{"compound": "LiCo2Rh", "space_group": "F-43m", "method": "r2SCAN meta-GGA", "theoretical density [g/cm3]": 8.11, "energy relative to competing phases [meV atom⁻¹]": 98, "energy of cohesion [eV per atom]": 4.11, "density of states at the Fermi energy [per eV per atom]": 0.54}
{"compound": "Co3Cu5", "space_group": "R-3m, No. 166", "method": "r2SCAN meta-GGA", "theoretical density [g/cm3]": 9.18, "energy relative to competing phases [meV atom⁻¹]": 40, "energy of cohesion [eV per atom]": 4.17, "density of states at the Fermi energy [per eV per atom]": 0.50}
{"compound": "AgGaSnO2", "space_group": "P1", "method": "r²SCAN+rVV10", "theoretical density [g/cm3]": 7.56, "energy relative to competing phases [meV atom⁻¹]": 61}
{"compound": "CuFeMgO3", "space_group": "P21/c, No. 14", "method": "r²SCAN+U", "theoretical density [g/cm3]": 4.92, "energy relative to competing phases [meV atom⁻¹]": 27}